Crystal  Symmetry  Theory  Calculated electronic band gap [eV]
Sn<sub>2</sub>MoO<sub>6</sub>  No. 65  DFT-HSE06  1.86